{"formula": "Sr2Cu3Al", "sg": "Cm, monoclinic", "xc": "PBEsol", "bulk modulus K [GPa]": 47}
{"formula": "RbPbSbBr4Cl2", "sg": "C2, monoclinic", "xc": "PET-MAD-S 1.6 (machine-learned potential)", "bulk modulus K [GPa]": 12}